Calculated properties

formula & space group & functional & refractive index along the a axis at 589 nm & refractive index nb at 589 nm & RI at 589 nm (along c) \\
\hline
KCeAgS3 & Cmcm & r2SCAN+rVV10 shifted to the HSE06 gap & 3.19 & 2.52 & 3.44 \\